First-principles data

A C dangling bond (backed by three Si) (charge 0; spin moment 1 μB; 1.4 Å into the 4H-SiC from the interface; nearest its centre are C at 0.0 Å, Si at 1.8 Å and Si at 1.8 Å) in a stack of SiO2/4H-SiC(1-100) stack was studied in PBEsol on HSE06 geometries (remark: atoms' shifts narrowly missed their lab check; one small model of the interface), where its initial-state Si 2p binding-energy shift caused by the defect (mean over 2 atoms 3.4 Å from the defect's centre) equals 0.01 eV.